Computed values

HSE06 + one-dimensional multiphonon theory run on diamond cubic Si (Fd-3m), Al on Si's site next to Te on Si's site, net spin 0 μB at charge +1 and 1 μB at charge 0 (remark: depends on the cell's size; other routes probably dominate; near or past the s-wave limit, so it only shows fast capture; such values missed their lab check badly, and real capture can be far faster) finished: direct non-radiative multiphonon capture cross-section for electrons at room temperature, defect initially in charge state +1 = 2.8e-13 cm², direct non-radiative multiphonon capture cross-section for electrons at 150 K, defect initially in charge state +1 = 3.5e-13 cm², direct non-radiative multiphonon capture cross-section for electrons at 450 K, defect initially in charge state +1 = 2.5e-13 cm², direct multiphonon electron capture coefficient at room temperature for the defect in charge state +1 = 5.8e-06 cm³/s, activation energy of the electron capture cross-section near 300 K, charge state +1 = -0.01 eV
DD-r²SCAN + one-dimensional multiphonon theory with HSE06 coupling run on c-indium oxide, point defect N_O, μ_tot(q = 0) = 1 μB, μ_tot(q = -1) = 0 μB (remark: the host also self-traps holes; other routes probably dominate; such values missed their lab check badly, and real capture can be far faster) finished: direct NMP hole capture cross section, 300 K, charge state -1 = 1.6e-21 cm²
DD-r²SCAN + one-dimensional multiphonon theory with HSE06 coupling run on m-zirconia, point defect Cu_Zr, μ_tot(q = -1) = 0 μB, μ_tot(q = -2) = 1 μB (remark: the spin is unsure; the host also self-traps holes; other routes probably dominate; such values missed their lab check badly, and real capture can be far faster) finished: direct NMP hole capture cross section, 300 K, charge state -2 = 4.2e-16 cm²
HSE06 + one-dimensional multiphonon theory run on calcium fluoride (CaF₂) (No. 225), point defect Fᵢ, μ_tot(q = 0) = 1 μB, μ_tot(q = -1) = 0 μB (remark: from an extrapolated curve; near or past the s-wave limit, so it only shows fast capture; such values missed their lab check badly, and real capture can be far faster) finished: direct NMP hole capture cross section, 300 K, charge state -1 = 1.9e-13 cm², direct NMP hole capture cross section, 150 K, charge state -1 = 4.5e-13 cm², direct NMP hole capture cross section, 450 K, charge state -1 = 1.1e-13 cm², direct multiphonon hole capture coefficient at room temperature for the defect in charge state -1 = 1.2e-06 cm³/s, thermal activation energy of σp near 300 K, hole capture by the defect in charge state -1 = -0.03 eV
HISS + one-dimensional multiphonon theory with HSE06 coupling run on alpha-gallium nitride, (V_Ga + Al_Ga) complex, μ_tot(q = -2) = 1 μB, μ_tot(q = -3) = 0 μB (remark: such values missed their lab check badly, and real capture can be far faster) finished: direct non-radiative multiphonon capture cross-section for electrons at room temperature, defect initially in charge state -2 = 2e-21 cm²
r²SCAN + one-dimensional multiphonon theory with HSE06 coupling run on IGZO (InGaZnO₄) (No. 10), (W_In + Sn_In) complex, with cation order, pair on In (6×O, ⟨d⟩ = 2.19 Å) and In (6×O, ⟨d⟩ = 2.19 Å), m = 1 μB (q = +3), 2 μB (q = +2), metastable structure for q = +2 (remark: the pair isn't bound at some charges; the repulsion is overstated; such values missed their lab check badly, and real capture can be far faster) finished: direct NMP hole capture cross section, 300 K, charge state +2 = 1.1e-24 cm²
HISS + one-dimensional multiphonon theory with HSE06 coupling run on hexagonal germanium dioxide, point defect V_Ge, total spin moment of 1 μB in the -1 charge state and 0 μB in the -2 charge state, with a metastable structure in the -1 charge state (remark: one charge is never the lowest (negative U); the carrier changes its orbital on the way; one vibration describes it poorly; such values missed their lab check badly, and real capture can be far faster) finished: direct non-radiative multiphonon capture cross-section for electrons at room temperature, defect initially in charge state -1 = 1.7e-22 cm²
HSE06 + one-dimensional multiphonon theory run on 4H-SiC (P63mc), N on C's site next to a vacancy of C, on the hexagonal site of C and the quasi-cubic site of C, net spin 1 μB at charge +2 and 0 μB at charge +1 (remark: the pair isn't bound at some charges; such values missed their lab check badly, and real capture can be far faster) finished: direct NMP hole capture cross section, 300 K, charge state +1 = 5.5e-19 cm², direct NMP hole capture cross section, 150 K, charge state +1 = 4.5e-20 cm², direct NMP hole capture cross section, 450 K, charge state +1 = 2.3e-18 cm², direct multiphonon hole capture coefficient at room temperature for the defect in charge state +1 = 5e-12 cm³/s, thermal activation energy of σp near 300 K, hole capture by the defect in charge state +1 = 0.09 eV
DD-r²SCAN + one-dimensional multiphonon theory with HSE06 coupling run on sapphire (alumina), point defect As_Al, μ_tot(q = +2) = 0 μB, μ_tot(q = +1) = 1 μB (remark: one charge is never the lowest (negative U); from an extrapolated curve; other routes probably dominate; such values missed their lab check badly, and real capture can be far faster) finished: direct non-radiative multiphonon capture cross-section for electrons at room temperature, defect initially in charge state +2 = 1.5e-18 cm²